Computed values

Task: estimate the r2SCAN+rVV10 result for a surface O atom (bonded to Si, and to Ta of the adsorbate; accepting an H bond from O; 0.2 Å below the adsorbate-free surface's top heavy atom; one of 2 alike) beside the adsorbed product of the step O-H* + O-Ta(NMe2)4* → (O)2Ta(NMe2)3* + HNMe2 (earlier: Ta(NMe2)5 binds at O-H and loses NMe2 as HNMe2) on amorphous SiO2 with 4.1 OH per nm² (coverage 0.69 per nm²) (remark: one small patch, and a learned potential made the glass; the surface is metastable, as it has a lower form; the product may have lower forms).
Answer: bond length O-Si 1.59 Å, bond length O-Ta (to the adsorbate) 2.10 Å and hydrogen-bond length from H to its acceptor (accepted from O) 1.82 Å

Q: What does r2SCAN+rVV10 give for a surface O atom (bonded to Si, and to B of the adsorbate; accepting an H bond from N; level with the adsorbate-free surface's top heavy atom) beside intact adsorbed BF3 on (0001) face of beta-Si3N4 bearing 6.0 OH and 6.0 NH species per square nanometre (at a coverage of 0.67/nm²) (remark: the surface is metastable, as it has a lower form; a bond of the surface opens)?
A: The bond length O-Si is 1.60 Å, the bond length O-B (to the adsorbate) is 1.49 Å and the hydrogen-bond length from H to its acceptor (accepted from N) is 1.70 Å.